Simulation summary

According to PET-MAD-S 1.6 (machine-learned potential), a Si-for-Sb substitution (next to 1 Ga and 3 In) in In3Ga2AlSb6 in Pm, #6 (1 in every 12 substituted) has a substitution energy of 0.87 eV.

According to GGA-PBEsol, a Na-for-Nb substitution in A15 Nb3Ir (1 in every 24 substituted) (remark: doubtful) has a substitution energy of 3.23 eV.

At the r²SCAN level, Y substituting for Bi (site 1 of 2) in rhombohedral BaBiO3 in R-3 (1 in 6) shows a substitution energy of -6.84 eV.

At the GGA-PBEsol level, a N-for-O substitution in Na2LaO6I in R-3, #148 (1 in every 18 substituted) shows a substitution energy of 4.97 eV.

At the vdW-DF2 level, a Fe-for-Cu substitution in Sc2Rh5CuB2 in P4/mbm, #127 (1 in every 4 substituted) (remark: doubtful: it includes the strain energy of another functional's geometry) shows a substitution energy of -0.17 eV.

According to r2SCAN+SOC, a Cd-for-Al substitution in MoSi2-type Au2Al (1 in every 16 substituted) (remark: doubtful: it includes the strain energy of another functional's geometry) has a substitution energy of 0.84 eV.

At the HSE level, a C-for-N substitution (site 1 of 3) in Zr6N5 in C2/m, #12 (1 in every 15 substituted) shows a substitution energy of 1.13 eV.

At the r²SCAN level, Al substituting for In in Mg2NbRh4In in P4/mmm (1 in 4) shows a substitution energy of -0.95 eV.